monoclinic Ba2LaYS4 (P2/m, no. 10) was studied in HSE, where its calculated band gap E_g equals 0.00 eV. tetragonal YIr2Ga2 (P4/nmm, no. 129) was studied in r²SCAN, where its width of the photon-energy range with hyperbolic dispersion equals 0.00 eV and its average imaginary part of the interband relative permittivity (800–2500 nm) equals 29. Within r²SCAN, tetragonal BaPtSn2Si (I4mm, no. 107) is found to have a principal EFG component V_zz at the Si site of -3.54 ×10²¹ V/m² and an EFG asymmetry (Si) of 0.00. Within r²SCAN, Ca3Cd2In (Cmmm) is found to have a shortest Ca–Cd bond length of 3.30 Å and a shortest Ca–In bond length of 3.31 Å. Within r²SCAN+rVV10, TlSe-type InGaTe2 is found to have an average QTAIM atomic volume of In of 26.9 Å^3, an average QTAIM atomic volume of Ga of 16.9 Å^3 and an average QTAIM atomic volume of Te of 37.7 Å^3. Within r²SCAN+rVV10, Sr4BiNTe (I4mm) is found to have a principal EFG component V_zz at the Bi site of -7.12 ×10²¹ V/m², an EFG asymmetry (Bi) of 0.00, a size of the Bi NMR quadrupolar coupling C_Q of 72.6 MHz, a frequency of the uppermost Bi NQR line of 12.1 MHz, a principal EFG component V_zz at the N site of 2.02 ×10²¹ V/m² and an EFG asymmetry (N) of 0.00. TiNi4Zn3 (Pmma) was studied in r²SCAN, where its position of the reflectivity dip equals 400 nm and its reflectance at the dip equals 51 %. Within HSE, rhombohedral Cs3In2Cl9 (R-3c, no. 167) is found to have a calculated direct gap E_g^dir of 4.94 eV and a calculated band gap including spin-orbit coupling of 4.94 eV. Within r²SCAN, orthorhombic Ti3GaC (Cmmm, no. 65) is found to have an average QTAIM atomic volume of Ti of 11.4 Å^3, an average QTAIM atomic volume of Ga of 24.4 Å^3 and an average QTAIM atomic volume of C of 13.3 Å^3. Within r²SCAN+SOC, hexagonal Zn2In2O5 (P6_3/mmc, no. 194) is found to have a spin splitting ΔE_VB of 0.00 meV, an α (VB spin splitting) of 0.00 eV Å, a conduction-band spin splitting of 0.00 meV and a k-linear conduction-band spin-splitting coefficient of 0.00 eV Å. Within r²SCAN, orthorhombic NiPdGe2 (Pmn2_1, no. 31) is found to have a number of electrons in occupied 3d states per Ni atom of 8.9, a barycentre of the filled part of the Ni 3d band referenced to the Fermi energy of -2.28 eV, a number of electrons in occupied 4d states per Pd atom of 9.2, a barycentre of the filled part of the Pd 4d band referenced to the Fermi energy of -4.37 eV, a number of electrons in occupied 4s states per Ge atom of 1.5 and a barycentre of the filled part of the Ge 4s band referenced to the Fermi energy of -9.05 eV. AuSn3P (P21/m) was studied in r²SCAN+rVV10, where its average volume per atom equals 25.0 Å³ per atom. Within r²SCAN, orthorhombic NbPtAu (Cmcm, no. 63) is found to have a colour parameter L* of 78, an a* of 3, a b* value of 1 and a chroma in the CIE L*a*b* colour space of 3. rhombohedral K2ScIO6 (R-3m, no. 166) was studied in r²SCAN shifted to the HSE06 gap, where its refractive index for 589 nm light polarised normal to the c axis equals 1.81 and its refractive index at 589 nm for light polarized along c equals 1.87. rhombohedral LaAg3Se3 (R-3, no. 148) was studied in r²SCAN+rVV10, where its energy separation ΔE to the next valence band equals 0.00 eV. tetragonal BaPtIn3 (I4mm, no. 107) was studied in r²SCAN, where its electronic DOS at the Fermi energy equals 0.49 per eV per atom. Pt8B2P (C2/m) was studied in r²SCAN, where its average volume per atom equals 14.2 Å³ per atom. Within r²SCAN, cubic ZrRuPtIn (F-43m, no. 216) is found to have a plasma frequency ω_p of 3.80 eV, a root-mean-square Fermi velocity of 5.03 ×10⁵ m/s and a ρλ of 17.8 ×10⁻¹⁶ Ω m². Within r²SCAN+U, triclinic FrZnVP6O18 (P1, no. 1) is found to have an average QTAIM atomic volume of Fr of 43.1 Å^3, an average QTAIM atomic volume of Zn of 8.3 Å^3, an average QTAIM atomic volume of V of 8.0 Å^3, an average QTAIM atomic volume of P of 2.9 Å^3 and an average QTAIM atomic volume of O of 16.6 Å^3. Within r²SCAN, CaMnAgP (P4/nmm) is found to have a plasma frequency ω_p of 2.91 eV, a root-mean-square Fermi velocity of 3.26 ×10⁵ m/s, a ρλ of 23.8 ×10⁻¹⁶ Ω m², a smallest principal plasma frequency of 1.79 eV, a largest principal plasma frequency of 3.34 eV and a ρ × λ (best axis) of 20.7 ×10⁻¹⁶ Ω m². orthorhombic SrIrB (Cmce, no. 64) was studied in r²SCAN, where its electronic DOS at the Fermi energy equals 0.27 per eV per atom. Within r²SCAN, BaScIn2 (P4/mmm) is found to have a first-neighbor distance r(In–In) of 3.11 Å, a shortest Sc–In bond length of 3.11 Å and a shortest Ba–In bond length of 3.66 Å. rhombohedral Li4YPu3S8 (R-3m, no. 166) was studied in r²SCAN, where its conduction-band density-of-states effective mass equals 14 m_0, its electron effective density of states (Nc) at 300 K equals 1.4e+21 cm⁻³, its splitting between the lowest CB and the next like-spin CB equals 0.00 eV, its energy of the opposite-spin conduction band minimum above the CBM equals 0.70 eV, its effective mass (holes) equals 38 m_0 and its density-of-states mass m_d* for holes equals 18 m_0. Within r²SCAN+U, triclinic Na3UCl7 (P1, no. 1) is found to have an effective density of states for holes at T = 300 K of 8.7e+20 cm⁻³, an energy offset ΔE to the next same-spin valence band of 0.05 eV and an energy spacing ΔE between the α- and β-spin valence-band tops of 0.45 eV.